formula & case & theory & remark & isotropic component of the aluminum-27 hyperfine interaction [MHz] & axial hyperfine coupling constant b of ²⁷Al with A∥ = a + 2b [MHz] \\
\hline
alpha-Al$_2$O$_3$ & $\mathrm{V_{O}}$–$\mathrm{Ge_{Al}}$, charge -2, spin 1/2, about C1 symmetry, nucleus: Al with 5 O at 1.84 to 2.03 Å, 2.68 Å from the atom with the most spin & HSE06 & the isotropic part lacks core polarization & 69.5 & 5.54 \\
AlN & point defect $\mathrm{V_{Al}}$, charge -1, spin 1, about Cs symmetry, nucleus: Al with 4 N at 1.87 to 1.93 Å, 1.87 Å from the atom with the most spin, mean of 2 alike & PBEsol on HSE06 geometries & the isotropic part lacks core polarization & -10.5 & 0.40 \\